Calculated properties

With RPBE ΔSCF on r²SCAN+rVV10 geometries, we obtain for a Si atom (in SiH3; bonded to 3 H, and to 3 Ni of the surface) of the adsorbed product of the step SiH4 → SiH3* + H* on adsorbate-free Ni(111) (θ = 1.20 nm⁻²) (remark: not checked against measurements; the product may have lower forms) a core-level Si 2p3/2 binding-energy shift (relative to Si bonded to 4 H in gaseous SiH4, after adding the adsorbate-free surface's work function) of -2.43 eV.
With RPBE ΔSCF on r²SCAN+rVV10 geometries, we obtain for a Si atom (in ClH2Si; bonded to 2 H and Cl, and to N of the surface) of the adsorbed product of the step N-H* + SiH2Cl2 → N-SiH2Cl* + HCl on NH-terminated TiN(111) (1 ML of NH on the sites of the next N layer) (θ = 1.08 nm⁻²) (remark: not checked against measurements; an idealized termination; the product may have lower forms) a core-level Si 2p3/2 binding-energy shift (relative to Si bonded to 2 H and 2 Cl in gaseous SiH2Cl2, after adding the adsorbate-free surface's work function) of -4.76 eV.
With CCSD(T) with a fixed core hole on r²SCAN+rVV10 geometries, we obtain for a Si atom (bonded to 3 H and N; one of 2 alike) of gaseous disilazane (molecule in vacuo) a core-level Si 2p3/2 binding-energy shift (relative to Si bonded to 4 H in gaseous SiH4) of -0.03 eV.
With r²SCAN ΔSCF on r²SCAN+rVV10 geometries, we obtain for a Si atom (in C6H16NSi; bonded to 2 H and N, and to 4 Cu of the surface) of reacted SiH3(NiPr2) (split into C6H16NSi (on Cu) and H (on Cu)) on adsorbate-free Cu(100) (θ = 0.99 nm⁻²) (remark: not checked against measurements; other products may be lower) a core-level Si 2p3/2 binding-energy shift (relative to Si bonded to 3 H and N in gaseous SiH3(NiPr2), after adding the adsorbate-free surface's work function) of -1.69 eV, an initial-state part of the Si 2p3/2 shift (relative to Si bonded to 3 H and N in gaseous SiH3(NiPr2), after adding the adsorbate-free surface's work function) of 1.48 eV and a final-state (screening) part of the Si 2p3/2 shift (relative to Si bonded to 3 H and N in gaseous SiH3(NiPr2), after adding the adsorbate-free surface's work function) of -3.17 eV.